Calculated properties

[HSE06] one F atom replacing one O atom in a-InGaZnO4, oxygen site, original nearest neighbors: Zn 1.91 Å, In 2.09 Å, In 2.18 Å, In 2.27 Å (remark: a learned potential made the glass; not checked against measurements; one site in one model): energy change on filling the oxygen vacancy from ½F2 (charge 0 before and +1 after, Fermi level at the conduction band edge, negative if favourable) = -3.85 eV, energy change on filling the oxygen vacancy from ½F2 (charge +2 before and +1 after, Fermi level at the conduction band edge, negative if favourable) = -5.19 eV